We ran DFT (r2SCAN) on Bi6TeO12 [R-3] and found that its polaron effective mass m_p* (holes) is 4.5 m₀. When Ca2LaAu2 [P4/mbm] is calculated with DFT (r2SCAN), the zz component of the Au electric-field-gradient tensor in its principal axis system is 16.3 ×10²¹ V/m², the η of the EFG at Au is 0.53, the abs(C_Q) for Au is 215 MHz and the highest-frequency Au NQR line is 112 MHz. We ran HSE06+SOC on In0.1875Ga0.8125N/GaN on Mg0.3125Zn0.6875O(10−10) (remark: this method failed a lab check: barrier for holes) and found that its VBO (In0.1875Ga0.8125N relative to GaN) is 0.047 eV. When K3MoO3(PO4) [C2/m] (calculated at 300 K) is calculated with DFT (r2SCAN), the upper cut-off frequency enclosing 90% of the integrated spectral thermal conductivity κ(ω) is 374 cm^-1. We ran DFT (r2SCAN) on the 197Au Mössbauer resonance in MgAg2Au2 [C2/m] and found that its Au quadrupole splitting is -0.78 mm/s, its zz component of the Au electric-field-gradient tensor in its principal axis system is -6.67 ×10²¹ V/m² and its η of the EFG at Au is 0.81. When a disordered solid solution of Cu2Cd0.25Mn0.75SnS4 [I-42m] is calculated with DFT (r2SCAN), the total spin moment per atom is 0.00 Bohr magnetons per atom. When MgBe2Te3 [Cc] is calculated with r2SCAN and r2SCAN+rVV10, the refractive index with the optical electric field at polar angle 38° from the z-axis and azimuthal angle 180° from the x-axis is 2.502 and the refractive index with the optical electric field at polar angle 52° from the z-axis and azimuthal angle 0° from the x-axis is 2.512. When Ba4AgAu [P4/mmm] is calculated with DFT (r2SCAN), the average Bader volume per Ba atom is 37.5 Å^3, the average Bader volume per Ag atom is 54.5 Å^3 and the average Bader volume per Au atom is 54.7 Å^3. When HgOsO4 [C2/c] is calculated with r2SCAN+rVV10, the zz component of the Hg electric-field-gradient tensor in its principal axis system is -37.2 ×10²¹ V/m², the η of the EFG at Hg is 0.14, the abs(C_Q) for Hg is 348 MHz, the highest-frequency Hg NQR line is 175 MHz, the zz component of the Os electric-field-gradient tensor in its principal axis system is 5.54 ×10²¹ V/m² and the η of the EFG at Os is 0.76. We ran DFT (r2SCAN) on EuIrGe3 [I4mm] and found that its abs(C_Q) for Ir is 87.3 MHz and its highest-frequency Ir NQR line is 43.7 MHz. When Ca2RhIr2 [Immm] is calculated with DFT (r2SCAN), the zz component of the Ir electric-field-gradient tensor in its principal axis system is -17.6 ×10²¹ V/m², the η of the EFG at Ir is 0.15, the abs(C_Q) for Ir is 348 MHz and the highest-frequency Ir NQR line is 175 MHz. We ran DFT (r2SCAN) on Ba2Pt2Ge [C2/c] and found that its zz component of the Pt electric-field-gradient tensor in its principal axis system is 39.4 ×10²¹ V/m² and its η of the EFG at Pt is 0.28.